DFT results

Crystal & Space group & Functional & Ionization potential [eV] \\
\hline
Zn2CdTeSe2(110) & Cmc2_1 & r²SCAN+rVV10 & 5.81 \\